Within r2SCAN+rVV10, the band of the Si-O stretch of O bonded to B and Si (mixed with the B-O stretch of O bonded to B and Si; the lower in wavenumber of 2 such; one mode per cell) at the reacting site after the step B-O-H* + Hf(NMe2)4 → B-O-Hf(NMe2)3* + HNMe2 (earlier: BCl3 binds at O-H and loses Cl as HCl, then H2O replaces the grafted group's Cl with OH, releasing HCl (twice)) on hydroxylated (101) face of α-cristobalite SiO2 with 4.9 OH nm⁻² present as single silanols (1.6 nm² cell) (remark: such values missed their lab check in r2SCAN+rVV10; the product may have lower forms) is found to have a harmonic vibrational wavenumber ν̃ of 807 1/cm and a harmonic frequency of the deuterated isotopologue (D replacing H) of 743 1/cm.